Computed values

Q: What does r²SCAN molecular dynamics give for the recoil ejection of SiHF from the surface of H/Si$_{0.5}$Ge$_{0.5}$(100)-(2×1) (1 H per dimer atom) + HF (0.8 nm⁻²) (kick along the outward normal to the group SiHF as a whole, which has 2 Si-Si bonds to the surface and whose Si lies 1.47 Å below the highest atom, 1.22 nm² cell at 0 K, one trajectory after a recoil of 7.019 eV)?
A: The SiHF center-of-mass kinetic energy along the surface normal at 151.3 fs is 0.43 eV.